HSE run on CdAl4O7 (space group C2/c, no. 15) finished: ΔH_f = -2.8 eV/atom
AMSET without the carriers' screening of phonons (r2SCAN's bands fitted to HSE06's, with spin-orbit coupling) run on chalcopyrite silver aluminum selenide finished: hole mobility at 600 K (AMSET) = 5 cm²/Vs, AMSET-calculated p-type power factor maximized over carrier concentration at 600 K = 11.0 μW/(cm K²), thermoelectric power from AMSET for 10¹⁹ holes/cm³ at 600 K = 502 μV/K, peak p-type ZT at 600 K with an assumed lattice thermal conductivity = 0.45, hole mobility μ_h at 600 K along the second-highest-mobility axis (AMSET) = 5 cm²/Vs, polar optical phonon scattering rate of holes in the pure crystal at 600 K = 226.3 per ps
r²SCAN run on Sc5Tc (space group C2/m, no. 12) finished: ΔH_f = -0.1 eV/atom
r²SCAN run on AgGaTeSe (space group Cc, no. 9) finished: shear modulus μ = 18 GPa, tensile modulus = 48 GPa
r2SCAN+DMFT at 600 K with a fixed double counting, paramagnetic, from the conductivity under 0.5 eV run on FeCoSi (space group Pnma, no. 62) finished: effective plasma frequency ω_p from the DMFT optical spectral weight below 0.5 eV = 3.83 eV
r2SCAN+U run on Hg2NiTeO6 (space group R-3, no. 148) finished: calculated band gap E_g = 0.8 eV
r²SCAN run on Y4Mg3Sn (space group Im-3m, no. 229) finished: bulk modulus B_0 = 52 GPa
r²SCAN run on LuCuO2 (space group R-3m) finished: ΔH_f = -2.6 eV/atom